Calculated properties

According to PBE, the (11-20) surface of In4AlPAs4 (R3m) (6.4 Å film) has a γ_surf of 0.53 J m-2.

According to PBE, the (110) surface of Sc2PtLi (Fm-3m) (7.0 Å film) has a γ_surf of 1.24 J m-2.